Computed values

Electron transport in SrAg2Si2 in No. 139 was studied in r2SCAN with spin–orbit coupling (remark: The undoped crystal's own electrons and holes change the coefficient by 10 μV/K or more up to 10²¹ per cm³ at 300 K, up to 10²¹ at 600 K and up to 10²¹ at 900 K, and the second set's often at heavier doping and lower temperature too. Those values, of which some even have their sign reversed, hang on the overlap, and on giving electrons and holes the same relaxation time. r2SCAN can close a real gap), where its thermoelectric power at 600 K and a carrier density of 1e+18 cm⁻³ equals 0 uV/K, its thermoelectric power at 600 K and a carrier density of 1e+19 cm⁻³ equals 0 uV/K, its thermoelectric power at 600 K and a carrier density of 1e+20 cm⁻³ equals 0 uV/K and its thermoelectric power at 600 K and a carrier density of 1e+21 cm⁻³ equals 1 uV/K.

Within r²SCAN, Cu6TaVS8 in No. 115 (remark: signs depend on the cell's orientation) is found to have an electronic contribution to the Pockels coefficient r51 of 0.51 pm/V and an electronic contribution to the Pockels coefficient r13 of 0.52 pm/V.

Within r²SCAN, lithium zinc thiophosphate in No. 82 is found to have an elastic stiffness constant C11 of 53.0 GPa, an elastic stiffness constant C12 of 16.2 GPa, an elastic stiffness constant C13 of 29.8 GPa, an elastic stiffness constant C33 of 48.0 GPa, an elastic stiffness constant C44 of 24.9 GPa and an elastic stiffness constant C66 of 16.5 GPa.

Within r2SCAN+U+rVV10 and HSE06, titanium oxybromide in No. 59 is found to have a strongest infrared line wavenumber of 411 1/cm, an intensity of the strongest infrared line of 1776 km/mol, a total infrared intensity of 2588 km/mol and a wavenumber of the highest-lying longitudinal polar phonon of 746 1/cm.

WSeS in P-6m2 was studied in HSE06 with spin–orbit coupling, where its Seebeck coefficient S of the undoped material at 600 K equals -217 uV/K and its Seebeck coefficient S of the undoped material at 900 K equals -172 uV/K.

Within r²SCAN, Bi2SiO5 in Cmc21 is found to have an rms atomic displacement of bismuth per Cartesian direction at 298 K of 0.086 angstrom, an rms atomic displacement of silicon per Cartesian direction at 298 K of 0.069 angstrom and an rms atomic displacement of oxygen per Cartesian direction at 298 K of 0.100 angstrom.

Mg2NiO3 in No. 12 was studied in r2SCAN+U, where its F_vib(50 K) equals 70 meV per atom, its F_vib(100 K) equals 70 meV per atom, its F_vib(200 K) equals 64 meV per atom, its F_vib(298 K) equals 52 meV per atom, its F_vib(600 K) equals -20 meV per atom and its F_vib(1000 K) equals -172 meV per atom.

Electron transport in scandium thiophosphate in No. 2 was studied in HSE06 with spin–orbit coupling, where its thermoelectric power at 900 K and a carrier density of 1e+18 cm⁻³ equals -692 uV/K, its thermoelectric power at 900 K and a carrier density of 1e+19 cm⁻³ equals -494 uV/K, its thermoelectric power at 900 K and a carrier density of 1e+20 cm⁻³ equals -297 uV/K and its thermoelectric power at 900 K and a carrier density of 1e+21 cm⁻³ equals -112 uV/K.

Within r²SCAN, magnesium germanium nitride in No. 8 (temp. 600 K) is found to have a frequency below which phonons contribute 50% of κ_L in 100 nm grains of 144 1/cm and a frequency below which phonons contribute 90% of κ_L in 100 nm grains of 287 1/cm.

Within r2SCAN with spin–orbit coupling, mobile holes (h⁺) in Ti2NiRuSb2 in No. 122 (remark: The undoped crystal's own electrons and holes change the coefficient by 10 μV/K or more up to 10¹⁹ per cm³ at 600 K and up to 10²⁰ at 900 K, and the second set's often at heavier doping and lower temperature too. Those values, of which some even have their sign reversed, hang on the gap, and on giving electrons and holes the same relaxation time. HSE06 gives these bands a gap of 0.75 eV) is found to have a thermoelectric power at 600 K and a carrier density of 1e+18 cm⁻³ of 178 uV/K, a thermoelectric power at 600 K and a carrier density of 1e+19 cm⁻³ of 440 uV/K, a thermoelectric power at 600 K and a carrier density of 1e+20 cm⁻³ of 282 uV/K and a thermoelectric power at 600 K and a carrier density of 1e+21 cm⁻³ of 152 uV/K.

Within r2SCAN+U and HSE06, Mn2GaCrO6 in No. 1 is found to have a max. thickness-shear k² of 8.4 %, a largest effective e_31 of a substrate-clamped film of 1.11 C m⁻² and an energy harvesting figure of merit in the optimum orientation of 9.7 GPa.

Within r²SCAN, LaRhIn in P-62m is found to have a mean CLTE (1000 K) of 14.6 ppm/K.

Within r2SCAN+U, TiNb3O6 in No. 148 is found to have an average linear thermal expansion coefficient at 300 K of 4.8 ppm/K, a mean CLTE, 300 K to 1000 K of 6.0 ppm/K, a direction-averaged linear thermal expansivity at 300 K from a full quasi-harmonic calculation of 4.9 ppm/K, a mean Gruneisen coefficient γ(300 K) of 0.96, an isochoric temperature derivative of pressure at 300 K of 2.3 MPa/K and a ZPE-induced relative change in equilibrium volume of 0.57 % of volume.

Within r2SCAN with spin–orbit coupling, holes in Bi2Ga4O9 in Pbam is found to have a thermoelectric power at 600 K and a carrier density of 1e+18 cm⁻³ of 830 uV/K, a thermoelectric power at 600 K and a carrier density of 1e+19 cm⁻³ of 632 uV/K, a thermoelectric power at 600 K and a carrier density of 1e+20 cm⁻³ of 433 uV/K and a thermoelectric power at 600 K and a carrier density of 1e+21 cm⁻³ of 233 uV/K.

NiCrTiS4 in Imma (at 600 K) was studied in r²SCAN, where its frequency below which phonons contribute 50% of κ_L equals 52 1/cm and its frequency below which phonons contribute 90% of κ_L equals 152 1/cm.

ZnAlPSe in No. 160 (temp. 300 K) was studied in r²SCAN, where its lattice thermal conductivity κ_L in the a direction equals 27 W m-1 K-1, its lattice thermal conductivity along the b axis equals 27 W m-1 K-1 and its lattice thermal conductivity along [001] equals 20 W m-1 K-1.

Within r2SCAN+rVV10 and r2SCAN, YInGeS4 in No. 4 is found to have a valence-band Fröhlich constant of 2.46, a polaronic binding energy of a hole of 54 meV, a polaronic hole mass of 1.3 mₑ and a ⟨ħω_LO⟩ of 21 meV.

Within r2SCAN+rVV10, LiBaP in No. 194 is found to have an average phonon frequency of the Li atoms of 323 1/cm, an average phonon frequency of the Ba atoms of 80 1/cm and an average phonon frequency of the P atoms of 188 1/cm.

tantalum hemicarbide in No. 58 was studied in PBEsol with spin–orbit coupling, where its resistivity temperature coefficient α at 300 K equals 0.40 % per K, its resistivity ρ at T = 77 K equals 4.7 μΩ·cm, its lowest 8 nm nanowire resistivity among the three axes at 300 K equals 62 μΩ·cm, its current-weighted MFP at 300 K equals 9.6 nm, its transport relaxation time τ_tr (Drude model, 300 K) equals 23 fs and its electronic heat conductivity λ_e at 300 K by the Wiedemann–Franz–Lorenz law equals 22 W m-1 K-1.

Electrons in BaAgScSe2S in Cmcm was studied in HSE06 with spin–orbit coupling, where its thermoelectric power at 300 K and a carrier density of 1e+18 cm⁻³ equals -458 uV/K, its thermoelectric power at 300 K and a carrier density of 1e+19 cm⁻³ equals -264 uV/K, its thermoelectric power at 300 K and a carrier density of 1e+20 cm⁻³ equals -104 uV/K and its thermoelectric power at 300 K and a carrier density of 1e+21 cm⁻³ equals -34 uV/K.

Within r2SCAN+U, ZnNi4O5 in No. 71 is found to have a constant-volume specific heat capacity at 298 K of 0.535 J/(g K).

Within r²SCAN, SrMgF4 in Cmc21 (remark: signs depend on the cell's orientation) is found to have an electro-optical coefficient r42 of 1.91 pm/V, an electro-optical coefficient r13 of -0.53 pm/V, an electro-optical coefficient r33 of -0.49 pm/V, an electro-optical coefficient r51 of 0.20 pm/V and an electro-optical coefficient r23 of 0.17 pm/V.

orthorhombic zinc tantalate was studied in HSE06, where its ε_inf equals 4.66, its optical index n equals 2.16, its optical anisotropy Δn equals 0.057, its R (below E_g) equals 0.135 and its high-frequency polarizability α_∞ equals 13.4 Å³ per formula unit.

Within r2SCAN with spin–orbit coupling, mobile holes (h⁺) in huntite-type erbium aluminum borate (remark: The holes are so heavy that they may hop rather than move in bands, which the calculation assumes) is found to have a thermoelectric power at 900 K and a carrier density of 1e+18 cm⁻³ of 966 uV/K, a thermoelectric power at 900 K and a carrier density of 1e+19 cm⁻³ of 768 uV/K, a thermoelectric power at 900 K and a carrier density of 1e+20 cm⁻³ of 569 uV/K and a thermoelectric power at 900 K and a carrier density of 1e+21 cm⁻³ of 373 uV/K.